When atomic Si on the N-terminated ε-TaN(10-11) surface (1.2 × 10¹⁴ Si atoms/cm², lowest-energy position) is calculated with rev-vdW-DF2, the height of Si above the clean surface's top atoms is 0.99 Å, the distance from Si to the nearest Ta is 2.60 Å, the distance from Si to the nearest N is 2.94 Å and the Bader charge of Si is -0.61 e.
When Al-terminated γ-TiAl(110) slab with Si in a subsurface interstitial position (indices of the four-atom cell, 1.5 Si atoms/nm², most stable site up to 2.15 Å deep) is calculated with rev-vdW-DF2 (remark: a whole plane shifted sideways, so it may depend on the slab's size; metastable, as a structure with a displaced host atom lies over 1 eV lower), the height of Si above the clean surface's top atoms is -2.16 Å, the distance from Si to the nearest Al is 2.31 Å, the distance from Si to the nearest Ti is 2.36 Å and the Bader charge of Si is -2.19 e.
We ran rev-vdW-DF2 on atomic Si on the stepped Ru(10-15) surface (1.0 Si atoms/nm², most stable site) and found that its height of Si above the clean surface's top atoms is 0.41 Å, its distance from Si to the nearest Ru is 2.42 Å and its Bader charge of Si is 0.33 e.
When subsurface Si (interstitial) at stepped Mo(321) (1.8 Si nm⁻², minimum-energy site for 2.15 Å ≤ depth ≤ 4.3 Å) is calculated with rev-vdW-DF2 (remark: metastable, as a structure with a displaced host atom lies over 1 eV lower), the height of Si above the clean surface's top atoms is -5.04 Å, the distance from Si to the nearest Mo is 2.20 Å and the Bader charge of Si is -0.02 e.